compound; symmetry; theory; remark; energy relative to the Pm-3m structure [meV/atom]
lead hafnate; P4mm; DFT (PBEsol); doubtful: it includes the strain energy of another functional's geometry; -16.89
silver niobium oxide; R3c; SCAN; doubtful: it includes the strain energy of another functional's geometry; -39.34